r2SCAN gives LaFeC [C2/m] a maximum spin moment within an atomic sphere of 1.66 Bohr magnetons.

r2SCAN predicts that Fe6Al2B [#225] has a logarithmic volume derivative of the magnetic moment of 0.79 and an inverse volume compressibility of 159 GPa.